formula  case  method  mean bond length of O [Å]
tetragonal (P42/nmc) ZrO2 with Sr on 6.25% of the cation sites and compensating vacancies on 3.12% of the O sites  clamped to the polar phase's (111) plane at +2% biaxial strain, in its own lowest orientation, one quasi-random Zr30Sr2O62 cell  r2SCAN+rVV10  2.155